Simulation summary

We ran G0W0@r2SCAN (with r2SCAN's spin-orbit coupling added) on rosiaite (PbSb₂O₆) and found that its theoretical G₀W₀+SOC gap difference Eg(direct) − Eg(fundamental) is 0.47 eV. We ran G0W0@r2SCAN (with r2SCAN's spin-orbit coupling added) on tetragonal BiOI (space group P4/nmm) and found that its theoretical G₀W₀+SOC gap difference Eg(direct) − Eg(fundamental) is 0.06 eV.